HSE predicts that ordered Si0.5Ge2.5N4 (Pm, #6) (+1.8% shear strain between [001] and [010]) has an average nearest-neighbor distance of 1.799 Å, a minimum first-shell distance around Ge of 1.815 Å and a longest Ge–neighbour distance in the first coordination sphere of 1.863 Å.

GGA-PBEsol predicts that the ruthenium germanide RuGe (C2/m, #12) (on the lattice of CoGe) has an average nearest-neighbor distance of 2.380 Å and an average of the 10 shortest interatomic distances from the Ru site of 2.485 Å.

GGA-PBEsol predicts that the Zr-Pt-In compound ZrPt2In5 (I4/mmm, #139) (on the lattice of ZrNi2In5) has an average nearest-neighbor distance of 2.796 Å and an average of the 12 shortest interatomic distances from the Pt site of 2.873 Å.

r²SCAN gives wolframite InTaO4 (P2/c, #13) (+2% biaxial strain in the (010) plane, other dimensions held) an average nearest-neighbor distance of 1.986 Å, a minimum first-shell distance around In of 2.169 Å and a longest In–neighbour distance in the first coordination sphere of 2.256 Å.

r²SCAN gives the Ni-Nb compound NiNb4 (C2/m, #12) (on the lattice of WNb4) an average nearest-neighbor distance of 2.762 Å and an average of the 8 shortest interatomic distances from the Ni site of 2.822 Å.

r²SCAN predicts that the strontium gold phosphide SrAu2P2 (I4/mmm, #139) (on the lattice of SrNi2P2) has an average nearest-neighbor distance of 2.503 Å and an average of the 4 shortest interatomic distances from the Au site of 2.567 Å.

GGA-PBEsol predicts that KSmSe2 (R-3m) (+2% uniaxial strain along [11-20], other dimensions held) has an average nearest-neighbor distance of 3.011 Å, a minimum first-shell distance around K of 3.304 Å and a longest K–neighbour distance in the first coordination sphere of 3.343 Å.

HSE06+D3 predicts that Ga3AlSe3S (P3m1, #156) (+1.5% biaxial strain in the (0001) plane, other dimensions held) has an average nearest-neighbor distance of 2.437 Å, a minimum first-shell distance around Ga of 2.384 Å and a longest Ga–neighbour distance in the first coordination sphere of 2.504 Å.

r²SCAN gives the Mo-Nb compound Mo4Nb (I4/m, #87) (on the lattice of Mo4Cr) an average nearest-neighbor distance of 2.673 Å and an average of the 8 shortest interatomic distances from the Nb site of 2.697 Å.

GGA-PBEsol predicts that MoCo2Al (Fm-3m) (spins up-up-down-down) has an average nearest-neighbor distance of 2.518 Å.

GGA-PBEsol predicts that the Mo-Ni-Cu-Al compound MoNiCuAl (P4mm, #99) (+2% biaxial strain in the (100) plane, other dimensions held) has an average nearest-neighbor distance of 2.551 Å, a minimum first-shell distance around Al of 2.483 Å and a longest Al–neighbour distance in the first coordination sphere of 2.762 Å.

r²SCAN predicts that the Mg-Sc-Al compound MgScAl6 (P4/mmm, #123) (+1% biaxial strain in the (001) plane, other dimensions held) has an average nearest-neighbor distance of 2.907 Å.

r²SCAN gives tiemannite (HgSe) (+3.6% shear strain between [110] and [001]) an average nearest-neighbor distance of 2.681 Å, a minimum first-shell distance around Hg of 2.681 Å and a longest Hg–neighbour distance in the first coordination sphere of 2.683 Å.

r²SCAN gives the Fe-Rh compound FeRh3 (P6_3/mmc, #194) (on the lattice of NbRh3) an average nearest-neighbor distance of 2.714 Å and an average of the 12 shortest interatomic distances from the Fe site of 2.732 Å.

r²SCAN gives Ca2SnO4 (Fddd) (on the lattice of Sr2SnO4) an average nearest-neighbor distance of 2.124 Å and an average of the 6 shortest interatomic distances from the Ca site of 2.551 Å.

GGA-PBEsol predicts that Mg2LaSmCu4 (P-6m2) (+1% uniaxial strain along [0001], other dimensions held) has an average nearest-neighbor distance of 2.763 Å, a minimum first-shell distance around Sm of 2.842 Å and a longest Sm–neighbour distance in the first coordination sphere of 3.377 Å.